DFT results

Calculations on Cu2NiCa3 in C2/c, no. 15 with DFT (r2SCAN) yield a calculated energy gap of 0.0 eV.
With DFT (r2SCAN), we obtain for PdAsP in Cc, no. 9 a cell volume per atom of 18 Å³ per atom.
Calculations on a (101)-oriented HfAs2 surface in Pnma, no. 62 with DFT (r2SCAN) yield a work function of 4.1 eV.
Calculations on spinel CuRh2S4 in Fd-3m with DFT (r2SCAN) yield a modulus of rigidity of 36 GPa and a tensile modulus of 99 GPa.
Calculations on Pt3B in P-31m with DFT (r2SCAN) yield an E_f of -0.2 eV per atom.
With VASP (HSE06 on PBE+U geometries), we obtain for the Zn impurity in AlN a defect level above the VBM of 0.9162 eV and a capture barrier for holes of 0.114 eV.
Calculations on ZnIr2Li in P-3m1, no. 164 (face: (0 0 1)) with r2SCAN, with faces that PET-OMat relaxed and DFT didn't yield a formation energy ΔE_f of a 5 nm nanocrystal, based on slabs optimized with a machine-learning force field alone of -0.046 eV per atom.
Calculations on TiLaSbO6 in P312, no. 149 with DFT (r2SCAN) yield a magnetic moment per atom of 0.0 μ_B/atom.
Calculations on elpasolite YNaCs2F6 in Fm-3m, no. 225 with hybrid DFT (HSE06) yield a calculated energy gap of 9.3 eV.
Calculations on Mo2LiNa3O8 in P4_332, no. 212 with DFT (r2SCAN) yield a density of 3.71 g cm⁻³, a ΔE vs. competing phases of 14 meV atom⁻¹ and a cohesive energy per atom of 5.02 eV per atom.
With our DFT code (PBEsol), we obtain for Si: the Si(001) surface with 1 As, 1 P and 3 H added, structure a86f22 an energy change from the start of 0.48 eV.
With VASP (PBEsol), we obtain for Si with 1.2×10¹⁵ cm⁻³ As at +0.52% strain (remark: the next with an even envelope) an energy separation to the next level of 3.80 meV.